Simulation summary

Compound & System & Method & Remark & Areal density of contacts from the film's Zr to the electrode's O [per nm²] & Shortest length of contacts from the film's Zr to the electrode's O [Å] & Mean length of contacts from the film's Zr to the electrode's O [Å] & Areal density of contacts from the film's Hf to the electrode's O [per nm²] & Shortest length of contacts from the film's Hf to the electrode's O [Å] & Mean length of contacts from the film's Hf to the electrode's O [Å] \\
\hline
a shorted capacitor of polar (Pca21) Hf0.5Zr0.5O2 (001) between O-ended RuO2(100) electrodes & 8 cation planes thick, ordered alloy, rutile RuO2 strained to fit the film, abrupt single-domain model, polarization counted from cubic fluorite, with 1/2 H added for each outermost cation at its top interface, polarized toward the top interface, at the interface that the polarization points toward & r2SCAN+rVV10 & not checked against measurements; an electrode reconstructed; the film reconstructed here & 7.6 & 2.03 & 2.25 & 6.3 & 2.06 & 2.13 \\